Relaxed structures from a DFT study of Hf on Al's site next to interstitial N in AlN (P63mc)

They can include metastable forms, forms that only their symmetry keeps from distorting, and reference structures, such as a clean host or a free molecule. Many lattices were held, and may come from another functional. Learned potentials proposed many of the starting structures, and made any amorphous part.

A supercell with the defect (79 Al, 1 Hf and 81 N atoms), relaxed in r2SCAN:
161
Lattice="-12.4285 0 0 6.2142 -5.3817 9.9579 -1.5536 13.4542 0" pbc="T T T"
Al -6.213 1.792 0.004
Al -3.109 1.797 0.001
Al -9.301 1.863 0.023
Al -10.873 4.506 -0.001
Al -7.748 4.503 0.006
Al -4.664 4.475 0.003
Al -12.431 7.18 0.005
Al -9.302 7.16 0.011
Al -6.205 7.173 0.005
Al -3.127 7.154 0.002
Al -10.831 9.801 0.025
Al -1.599 9.816 0.019
Al -7.752 9.857 0.006
Al -4.667 9.858 0.004
Al -3.166 12.546 -0.001
Al -9.251 12.55 0.027
Al -6.214 12.557 0.006
N -10.298 -0.365 1.795
N -12.594 11.793 1.794
N -7.661 -0.928 1.905
N -4.64 -0.896 1.901
N -1.578 -0.904 1.901
N -6.206 1.784 1.898
N -3.098 1.789 1.899
N -0.01 1.84 1.9
N -9.244 1.946 1.908
N -10.875 4.508 1.902
N -7.727 4.524 1.907
N -4.661 4.465 1.904
N -1.564 4.497 1.896
N -9.293 7.149 1.912
N -3.137 7.122 1.904
N -6.196 7.174 1.911
N -0.001 7.177 1.901
N -1.642 9.726 1.905
N -10.794 9.784 1.903
N -7.735 9.848 1.91
N -4.667 9.858 1.912
Al -7.777 0.882 2.477
Al -4.657 0.894 2.489
Al -1.542 0.896 2.493
Al -6.212 3.571 2.488
Al -3.102 3.582 2.487
Al -0.012 3.633 2.492
Al -9.285 3.68 2.502
Al -4.673 6.246 2.507
Al -10.874 6.297 2.488
Al -7.739 6.29 2.511
Al -1.555 6.285 2.487
Al -9.277 8.937 2.501
Al -3.159 8.891 2.503
Al -6.203 8.956 2.509
Al 0.008 8.988 2.478
Al -10.819 11.627 2.465
Al -7.72 11.641 2.503
Al -4.679 11.655 2.497
Al -10.82 1.158 2.553
Al -1.741 11.483 2.555
N -9.321 -1.793 4.373
N -6.203 -1.795 4.399
N -3.109 -1.791 4.393
N -0.034 -1.806 4.418
N -7.774 0.898 4.385
N -4.659 0.896 4.39
N -1.55 0.899 4.391
N 1.544 0.936 4.414
N -9.321 3.611 4.398
N -6.214 3.578 4.386
N -3.101 3.584 4.385
N -0.001 3.601 4.39
N -7.755 6.285 4.423
N -4.668 6.269 4.42
N -1.552 6.281 4.385
N 1.552 6.287 4.386
N -9.312 8.968 4.395
N -6.209 8.961 4.422
N -3.118 8.956 4.398
N -0.002 8.979 4.386
Al 1.549 -0.892 4.946
Al -7.772 -0.896 4.966
Al -4.66 -0.893 4.988
Al -1.566 -0.887 4.999
Al -9.311 1.81 4.989
Al -6.218 1.785 4.976
Al -3.106 1.792 4.978
Al -0.013 1.812 4.996
Al -7.759 4.478 4.979
Al -4.66 4.461 4.973
Al -1.555 4.49 4.98
Al 1.552 4.497 4.983
Al -9.329 7.182 4.975
Al -6.209 7.175 5.025
Al -3.1 7.17 4.979
Al 0 7.185 4.971
Al -1.558 9.849 4.997
Al -7.773 9.873 4.979
Al -4.652 9.873 4.981
Al 1.554 9.872 4.968
N -6.233 -3.568 6.866
N -3.087 -3.567 6.868
N -0.002 -3.593 6.89
N 3.104 -3.584 6.875
N -7.776 -0.889 6.87
N -4.659 -0.892 6.884
N -1.551 -0.887 6.887
N 1.548 -0.897 6.857
N -6.215 1.791 6.879
N -3.103 1.787 6.874
N -0.003 1.801 6.886
N 3.104 1.792 6.88
N -7.769 4.46 6.866
N -4.655 4.455 6.864
N -1.552 4.485 6.877
N 1.551 4.488 6.88
N -9.344 7.186 6.863
N -3.087 7.18 6.867
N 0 7.181 6.869
N -6.21 7.177 6.983
Al -7.829 6.245 7.424
Al -4.6 6.238 7.419
Al -6.215 9.046 7.427
Al -6.224 -1.773 7.464
Al -3.101 -1.775 7.477
Al 0.001 -1.793 7.464
Al 3.101 -1.789 7.457
Al -7.772 0.9 7.468
Al -4.659 0.903 7.472
Al -1.55 0.902 7.477
Al 1.549 0.892 7.461
Al -6.215 3.582 7.473
Al -3.094 3.573 7.471
Al 0.001 3.59 7.476
Al 3.097 3.578 7.472
Al -1.54 6.276 7.468
Al 1.541 6.28 7.467
Al -3.108 8.969 7.477
Al 0.002 8.97 7.468
Al 3.102 8.976 7.463
N -4.667 -4.277 9.294
N -4.493 6.178 9.301
N 4.486 6.183 9.292
N -1.565 -4.489 9.38
N 1.556 -4.486 9.369
N 4.668 -4.485 9.373
N 0.001 -1.8 9.367
N 3.105 -1.793 9.363
N -6.231 -1.742 9.363
N -3.089 -1.742 9.367
N -4.657 0.915 9.371
N -1.537 0.902 9.37
N 1.545 0.878 9.362
N 4.654 0.911 9.368
N -6.216 3.6 9.376
N -3.073 3.554 9.363
N 0.006 3.579 9.37
N 3.076 3.551 9.363
N -1.519 6.266 9.36
N 1.522 6.269 9.364
Hf -6.188 7.164 9.84
Al -6.236 -3.516 9.955
Al 4.646 -0.875 9.956
